Calculated properties

WMoGe2Si2 in Amm2 / r²SCAN / a-axis lattice constant: 4.616 Å / unit cell dimension b: 4.621 Å / lattice parameter c: 7.992 Å / crystal density: 9.375 g/cc / mean nearest-neighbour (NN) spacing: 2.621 Å / min. Ge–1NN distance: 2.612 Å
rhombohedral graphite (C) in R-3m, started as R-3m (form 1) / r²SCAN+rVV10 / c44: 5.22 GPa / Hill-averaged Poisson ratio: 0.205; vs measured: C (diamond, Fd-3m): Poisson's ratio = 0.068 (from Voigt-averaged single-crystal constants)
TiSiC2 in Cm, at 3 GPa / GGA-PBE / volume per atom: 11.6 Å3/atom
cinnabar-phase HgSe in P3121 / GGA-PBEsol / N(E) within ~0.2 eV of EF: 0.413 states/eV per atom
Si5C3Ge2 in I-4m2, +3% biaxial strain in the (001) plane / GGA-PBEsol / N(E) within ~0.2 eV of EF: 0.183 states/eV per atom / strain energy: 11.69 meV atom⁻¹ / mean in-plane stress σ∥ (positive = tensile): 4.564 GPa
Ce-Ni compound CeNi5 in P6/mmm, at 12 GPa, started as Cccm / r²SCAN / magnetic moment per atom: 0.16 μB per atom
ordered In1.5Ga0.5S3 in R3, -3% biaxial strain in the (0001) plane / PBEsol+D3(BJ) / computed minimum direct energy gap: 0.568 eV
Mg2SnSiN4 in I-4, +1.5% uniaxial strain along [100] / LDA / strain energy: 1.077 meV atom⁻¹ / uniaxial stress (tension positive): 2.157 GPa